DFT results

Q: What does r2SCAN ΔSCF on HSE06 geometries give for a Si atom (bonded to 3 Si at 2.37 Å; 2.2 Å from the defect's centre; 3.3 Å into the Si from the interface) at a Si vacancy (charge -2; 2.1 Å into the Si from the interface) in a stack of SiO2 on Si(001) under 1.5% biaxial compression (remark: atoms' shifts narrowly missed their lab check; one small model of the interface; the frozen core made Si's shifts 12% too large in test molecules)?
A: The Si 2p core-level shift relative to the same atom in the defect-free structure is -1.52 eV.

Task: estimate the PBEsol ΔSCF on HSE06 geometries result for a Si atom (bonded to 1 O at 1.66 Å and 2 C at 1.88 Å; 1.8 Å from the defect's centre; 0.9 Å into the 4H-SiC from the interface at the Si face (0001) of 4H-SiC) at a C vacancy (charge 0; 1.3 Å into the 4H-SiC from the interface at the Si face (0001) of 4H-SiC) in a stack of SiO2 on the polar faces of 4H-SiC (remark: atoms' shifts narrowly missed their lab check; one small model of the interface; atoms move off their sites; the frozen core made Si's shifts 12% too large in test molecules).
Answer: Si 2p CLS vs. the mean BE inside defect-free 4H-SiC 0.36 eV, initial-state (IS) core-level shift ΔE_IS of Si 2p, with the mean binding energy inside defect-free 4H-SiC taken as zero 0.52 eV and screening term in ΔE_B(Si 2p), with the mean line inside the defect-free 4H-SiC taken as zero -0.16 eV